trigonal ordered In₀.₈₇₅Ga₀.₁₂₅Te₀.₁₂₅Se₀.₈₇₅ (P3m1) (+5.4% shear strain between [11-20] and [0001]) was studied in PBE+D3(BJ), where its strain energy equals 2.498 meV per atom and its τ_shear equals 0.451 GPa.
Within PBE, BaSrZrTiO6 (F-43m) (-2% biaxial strain in the (001) plane) is found to have a strain energy of 12.18 meV per atom and an average in-plane stress (tensile positive) of -7.457 GPa.
Within PBE, monoclinic ordered NbAs₀.₁₂₅P₀.₈₇₅ (C2) (+3% shear strain between [100] and [010]) is found to have a strain energy of 4.529 meV per atom and a τ_shear of 3.037 GPa.
zinc blende BP (-3% uniaxial strain along [110], other dimensions held) was studied in PBE, where its strain energy equals 13.76 meV per atom and its applied uniaxial stress (σ > 0 for tension) equals -12.81 GPa.